First-principles data

At the GGA-PBEsol level, Li2MgPbSe3S [P1] shows a shear sound speed (polycrystalline) of 1.647 km s⁻¹ and a Debye temperature derived from elastic moduli of 188.1 K. According to AK13, monoclinic NaO$_2$Cl [C2/c, monoclinic] (-0.5% uniaxial strain parallel to [001]) has a mean electronic dielectric constant ε$_∞$ of 2.232 and a direction-averaged n(0) of 1.494.